| formula | case | functional | remark | ΔE relative to the polar phase [meV per 5-atom cell] |
|---|---|---|---|---|
| 1L Ga2Se2Te (α-In2Se3 prototype, bottom→top Se-Ga-Te-Ga-Se) | in a form with sixfold metals and the middle anion off-centre, on its own relaxed lattice | DFT-LDA | not checked against measurements; rough, as the gap is nearly or fully closed; the gap closes away from the polar form, so it's sensitive to the k-mesh; the polar form is unstable | -20.06 |